DFT results

CuZn2AlTe4 (I-42m, #121), Si at the Al position, in the growth that favours it most
functional: r2SCAN+rVV10 with HSE06 band edges
ΔE_f(q = +1) with the Fermi energy at the VBM: -0.09 eV
ΔE_f(q = 0) with the Fermi energy at the VBM: 1.26 eV
ΔE_f(q = -1) with the Fermi energy at the VBM: 2.75 eV
ΔE_f(q = -2) with the Fermi energy at the VBM: 5.23 eV
ΔE_f(q = -3) with the Fermi energy at the VBM: 7.67 eV

Ca4GeP4 (P42/nmc), P vacancy, in the growth that favours it most
functional: r2SCAN with HSE06 band edges
remark: further charges may be stable
ΔE_f(q = +3) with the Fermi energy at the VBM: 0.24 eV
ΔE_f(q = +2) with the Fermi energy at the VBM: 0.05 eV
ΔE_f(q = +1) with the Fermi energy at the VBM: 0.10 eV

ScInSe2 (R3m, #160), missing In atom, in the growth that favours it most
functional: r2SCAN+rVV10 with HSE06 band edges
ΔE_f(q = 0) with the Fermi energy at the VBM: 0.00 eV
ΔE_f(q = -1) with the Fermi energy at the VBM: 0.00 eV

cubic scandia (Ia-3, #206), Mn at the Sc position, site 24d at 0.29 0 0.25, in the growth that favours it most
functional: r2SCAN with HSE06 band edges
ΔE_f(q = +4) with the Fermi energy at the VBM: -1.95 eV
ΔE_f(q = +2) with the Fermi energy at the VBM: -2.41 eV
ΔE_f(q = +1) with the Fermi energy at the VBM: -1.89 eV
ΔE_f(q = 0) with the Fermi energy at the VBM: 0.39 eV
ΔE_f(q = -1) with the Fermi energy at the VBM: 3.68 eV
ΔE_f(q = -2) with the Fermi energy at the VBM: 9.37 eV